First-principles data

Formula & Case & Functional & Remark & Result \\
\hline
amorphous In-Zn oxide (In:Zn = 5:1) & O atom (bonded to 3 In; to 4 In without the defect; 3.73 Å from the defect) at interstitial H (charge -1; as a hydroxyl; nearest metals In at 2.7 Å, In at 2.7 Å, In at 2.9 Å, In at 3.3 Å and In at 3.3 Å) & r²SCAN & such values missed their lab check; a learned potential made the glass; metals trap two of the electrons, and in HSE06 such forms are almost never as stable as charge +1; includes a lasting rearrangement of the glass & quadrupole coupling C_Q of ¹⁷O 4.63 MHz; field-gradient asymmetry η 0.02 \\
a-InGaZnO (In:Ga:Zn = 1:4:1) & O atom (bonded to 1 In and 2 Ga at 1.83 to 2.09 Å), defect-free, melt-quenched sample 5 & r²SCAN & such values missed their lab check; a learned potential made the glass & quadrupole coupling C_Q of ¹⁷O 5.72 MHz; field-gradient asymmetry η 0.19 \\
amorphous In-Ga-Zn oxide (In:Ga:Zn = 3:2:1) & O atom (bonded to 1 In and 2 Ga at 1.86 to 2.23 Å), defect-free, quenched sample 4 & HSE06 on r2SCAN geometries & such values missed their lab check; a learned potential made the glass; the sign means little, as η is near 1 & quadrupole coupling C_Q of ¹⁷O -4.13 MHz \\
a-InZnO (In:Zn = 2:1) & O atom (bonded to 3 In and 1 Zn at 2.12 to 2.27 Å), defect-free, melt-quenched sample 7 & HSE06 on r2SCAN geometries & such values missed their lab check; a learned potential made the glass & quadrupole coupling C_Q of ¹⁷O -2.82 MHz \\
a-GaZnO (Ga:Zn = 1:5) & O atom (bonded to 4 Zn; 3.12 Å from the defect) at an O vacancy holding two H (charge 0; as two H on metals; the missing O was bonded to 4 Zn; nearest metals Zn at 2.0 Å, Zn at 2.1 Å, Zn at 2.4 Å, Zn at 2.8 Å and Zn at 2.9 Å) & HSE06 on r2SCAN geometries & such values missed their lab check; a learned potential made the glass; includes a lasting rearrangement of the glass & quadrupole coupling C_Q of ¹⁷O -2.62 MHz \\
a-GaZnO (Ga:Zn = 1:1) & O atom (neighbours Ga at 1.81 Å (which has 4 O), Zn at 1.87 Å (4 O), Zn at 2.07 Å (5 O); 2.63 Å from the defect) at an O vacancy (charge +2; the missing O was bonded to 2 Ga and 2 Zn; nearest metals Ga at 2.2 Å, Zn at 2.4 Å, Zn at 2.5 Å, Ga at 2.6 Å and Ga at 3.2 Å) & r²SCAN & such values missed their lab check; a learned potential made the glass & quadrupole coupling C_Q of ¹⁷O 4.82 MHz; field-gradient asymmetry η 0.26 \\
a-InGaO (In:Ga = 1:2) & O atom (bonded to 1 In and 2 Ga; 3.61 Å from the defect) (the higher in coupling of 2 such) at an O vacancy with one H 2.7 Å away (charge -1; as H on metal; the missing O was bonded to 1 In and 2 Ga; the metals nearest to the vacant site are Ga at 0.8 Å, In at 2.3 Å, Ga at 2.8 Å, Ga at 3.2 Å and Ga at 3.5 Å) & HSE06 on r2SCAN geometries & such values missed their lab check; a learned potential made the glass; metals trap two of the electrons, and in HSE06 such forms are almost never as stable as charge +1 & quadrupole coupling C_Q of ¹⁷O 6.31 MHz \\
amorphous Ga-Zn oxide (Ga:Zn = 5:1) & O atom (bonded to 2 Ga; to 3 Ga without the defect; 3.72 Å from the defect) at an O vacancy (charge +2; the missing O was bonded to 3 Ga; nearest metals Ga at 2.0 Å, Ga at 2.2 Å, Ga at 2.2 Å, Ga at 3.1 Å and Ga at 3.6 Å) & r²SCAN & such values missed their lab check; a learned potential made the glass; the sign means little, as η is near 1 & quadrupole coupling C_Q of ¹⁷O 4.93 MHz; field-gradient asymmetry η 0.91 \\
amorphous-phase Ga2O3 & O atom (bonded to 3 Ga; 4.00 Å from the defect) (the lower in coupling of 2 such) at interstitial H (charge -1; as a hydroxyl; nearest metals Ga at 2.4 Å, Ga at 2.6 Å, Ga at 3.0 Å, Ga at 3.4 Å and Ga at 3.4 Å) & r²SCAN & such values missed their lab check; a learned potential made the glass; metals trap two of the electrons; includes a lasting rearrangement of the glass & quadrupole coupling C_Q of ¹⁷O 6.03 MHz; field-gradient asymmetry η 0.14 \\
a-InGaO (In:Ga = 1:5) & O atom (bonded to 3 Ga; 2.46 Å from the defect) at interstitial H (charge -1; as H on metal; nearest metals Ga at 1.6 Å, Ga at 1.7 Å, Ga at 2.7 Å, Ga at 3.1 Å and Ga at 3.1 Å) & HSE06 on r2SCAN geometries & such values missed their lab check; a learned potential made the glass; usually not the lowest form at this charge & quadrupole coupling C_Q of ¹⁷O 5.11 MHz \\
a-InGaZnO (In:Ga:Zn = 2:1:3) & O atom (bonded to 1 In and 3 Zn; 3.58 Å from the defect) at an O vacancy with one H 3.7 Å away (charge +1; as H on metal; the missing O was bonded to 3 In and 2 Zn; the metals nearest to the vacant site are Zn at 2.2 Å, In at 2.2 Å, In at 2.3 Å, In at 2.5 Å and Zn at 2.5 Å) & LAK on r2SCAN geometries & such values missed their lab check; a learned potential made the glass & quadrupole coupling C_Q of ¹⁷O 2.94 MHz \\
a-InGaZnO (In:Ga:Zn = 2:1:2) & O atom (bonded to 2 In, 1 Ga and 1 Zn; 3.31 Å from the defect) at interstitial H (charge -1; as a hydroxyl; nearest metals Zn at 2.4 Å, Zn at 2.5 Å, In at 2.7 Å, In at 2.9 Å and In at 3.0 Å) & HSE06 on r2SCAN geometries & such values missed their lab check; a learned potential made the glass; it may ionize in a larger cell; metals trap two of the electrons, and in HSE06 such forms are almost never as stable as charge +1; includes a lasting rearrangement of the glass & quadrupole coupling C_Q of ¹⁷O -3.78 MHz \\